| compound | space group | system | functional | remark | log10 of the diffusivity in m²/s (100 °C) | log10 of the diffusivity in m²/s (400 °C) | log10 of the diffusivity in m²/s (800 °C) | activation energy of diffusion (Arrhenius slope at 400 °C) [eV] | log10 of the diffusion prefactor D0 in m²/s (400 °C) |
|---|---|---|---|---|---|---|---|---|---|
| Ir | #225 | C diffusing interstitially | r2SCAN + harmonic transition-state theory | this method missed its lab check on diffusivities | -27.2 | -17.8 | -13.5 | 1.55 | -6.2 |
| TiAl intermetallic | #123 | N diffusing interstitially, slowest axis ∥ [001] | r2SCAN + harmonic transition-state theory | not checked against measurements; run without spin, though r2SCAN would give the crystal moments; reaching this path from the most stable site may cost more | -38.6 | -23.9 | -17.0 | 2.45 | -5.5 |
| RuSi (ruthenium silicide) | #221 | S diffusing interstitially | PBEsol + harmonic transition-state theory on rescaled r2SCAN geometries and vibrations | not checked against measurements; the small cell strains the interstitial, raising its energy; the small cell strains the saddle, raising its energy; most of the impurity would be trapped at vacancies, so a measured diffusivity would be lower | -20.9 | -14.7 | -11.8 | 1.03 | -7.0 |
| TiSi2 | Fddd | Cl migration by the interstitial mechanism, at rest Cl takes a site of Si and pushes that atom out, with a the shortest axis and c the longest, in the fastest direction, along [001] | PBEsol + harmonic transition-state theory on rescaled r2SCAN geometries and vibrations | not checked against measurements; most of the impurity would be trapped at vacancies, so a measured diffusivity would be lower | -20.3 | -14.5 | -11.8 | 0.96 | -7.3 |